Calculated properties

We ran DFT-r2SCAN on MnNi5Te (space group P4/mmm) and found that its N(E_F) is 0.54 per eV per atom. We ran DFT-r2SCAN on Sn2AsS (space group R-3m) and found that its N(E_F) is 0.49 per eV per atom.